DFT results

Q: What does r²SCAN+U give for InVCl2F [P4/mmm]?
A: The n(In 5s) per atom summed over filled states is 1.9, the normalized first moment of the occupied In 5s projected density of states about the VBM is -2.93 eV, the n(In 5p) per atom summed over filled states is 0.6, the normalized first moment of the occupied In 5p projected density of states about the VBM is -4.41 eV, the n(V 3d) per atom summed over filled states is 3.5 and the normalized first moment of the occupied V 3d projected density of states about the VBM is -0.92 eV.

Task: estimate the DFT-r2SCAN result for Ho3Co4Ge13 [Pm-3n].
Answer: minimum Co–Ge interatomic distance 2.38 Å, first-neighbor distance r(Ge–Ge) 2.67 Å and minimum Ho–Ge interatomic distance 3.05 Å

Q: What does r²SCAN+rVV10 give for Na2CO3·10H2O [Cc]?
A: The density-of-states mass of conduction electrons is 0.57 mₑ, the 300 K effective density of conduction-band states NC is 1.1e+19 cm⁻³, the energy separation between the two lowest conduction bands is 1.02 eV, the hole DOS effective mass is 22 mₑ, the effective DOS Nv (T = 300 K) is 2.6e+21 cm⁻³ and the energy offset between the first and second valence bands is 0.00 eV.

Task: estimate the DFT-r2SCAN result for Sc2Pt3 [Fdd2].
Answer: maximum ρλ over the transport axes 30.0 ×10⁻¹⁶ Ω m²

Task: estimate the r²SCAN+rVV10 result for Ag3OsBr2Cl6 [C2/m].
Answer: n(Cl 3p) per atom summed over filled states 5.3 and normalized first moment of the occupied Cl 3p projected density of states about the VBM -3.67 eV

Task: estimate the DFT-r2SCAN result for Ta3Pd [Cmmm].
Answer: elastic constant C11 244 GPa, elastic constant C12 181 GPa, elastic constant C13 186 GPa, elastic constant C22 274 GPa, elastic constant C23 147 GPa and elastic constant C33 330 GPa

Task: estimate the r²SCAN+U result for Cr5O2(PO4)2 [P-1].
Answer: E(VB) − E(VB−1) in the spin channel of the valence-band maximum 0.00 eV

Q: What does r²SCAN+SOC give for Bi3O2Se3 [I4/mmm]?
A: The spin splitting of the valence band is 0.00 meV, the linear spin-splitting coefficient for holes is 0.00 eV Å, the spin-orbit-induced spin splitting in the conduction band is 0.00 meV and the spin-splitting parameter α of the conduction band is 0.00 eV Å.

Task: estimate the DFT-r2SCAN result for Y3Au3Sb4 [I-43d].
Answer: elastic constant C11 141 GPa, elastic constant C12 58.6 GPa and elastic constant C44 43.3 GPa

Task: estimate the DFT-r2SCAN result for TiPd5Sn [P4/mmm].
Answer: average Ti Bader charge 1.60 e, average Pd Bader charge -0.46 e and average Sn Bader charge 0.68 e

Task: estimate the DFT-r2SCAN result for CaPtIn2 [Cmcm] (remark: metallic, and in good metals electrons carry most of the heat).
Answer: electronic thermal conductivity from the Wiedemann–Franz law at room temperature 50 W/(m K), B/G ratio 2.26, longitudinal wave speed cL 3.75 km s⁻¹, transverse wave speed cT 1.98 km s⁻¹, Debye-averaged speed of sound 2.21 km s⁻¹, θD 232 K and κL,min 0.53 W/(m K)

Task: estimate the DFT-r2SCAN result for YSc2MgPt4 [R-3m].
Answer: minimum Mg–Pt interatomic distance 2.67 Å, minimum Sc–Pt interatomic distance 2.78 Å and minimum Y–Pt interatomic distance 2.97 Å

Task: estimate the DFT-r2SCAN result for Co2Rh2Ir3 [C2/m].
Answer: elastic constant C11 557 GPa, elastic constant C12 137 GPa, elastic constant C13 169 GPa, elastic constant C22 565 GPa, elastic constant C23 180 GPa and elastic constant C33 490 GPa

Task: estimate the DFT-r2SCAN result for Ca2UHfN4 [P2/m].
Answer: calcium 3d density of states at the Fermi energy per eV per calcium atom 0.24, uranium 6d density of states at the Fermi energy per eV per uranium atom 0.27, uranium 5f density of states at the Fermi energy per eV per uranium atom 0.85, hafnium 5d density of states at the Fermi energy per eV per hafnium atom 0.34 and nitrogen 2p density of states at the Fermi energy per eV per nitrogen atom 0.031

Q: What does r²SCAN+rVV10 give for Mn3Pd2Te8 [C2/m]?
A: The n(Te 5p) per atom summed over filled states is 4.4 and the occupied Te 5p band center relative to the Fermi level is -3.10 eV.

Q: What does r²SCAN+rVV10 give for C18H36B20Cu2 [P-1]?
A: The density-of-states mass of conduction electrons is 3.9 mₑ, the 300 K effective density of conduction-band states NC is 1.9e+20 cm⁻³, the energy separation between the two lowest conduction bands is 0.16 eV, the mh* is 14 mₑ, the hole DOS effective mass is 10 mₑ and the effective DOS Nv (T = 300 K) is 8e+20 cm⁻³.